Formula, Symmetry, System, Method, Remark, Isotropic hyperfine parameter a for ²⁷Al [MHz], ²⁷Al anisotropic hyperfine constant b (A∥ = a + 2b) [MHz]
AlN, -, "Fe_Al, charge +1, spin 2, about C3v symmetry, nucleus: Al with 4 N at 1.88 to 1.94 Å, 3.06 Å from the atom with the most spin, mean of 3 alike", DD-PBE0 on HSE06 geometries, the isotropic part lacks core polarization, 2.67, 0.68
alpha-Al2O3, R-3c, "Pt on Al's site, charge 0, spin 1/2, about C1 symmetry, nucleus: Al with 6 O at 1.84 to 1.99 Å, 2.81 Å from the atom with the most spin", DD-PBE0 on HSE06 geometries, the isotropic part lacks core polarization, -5.82, 0.58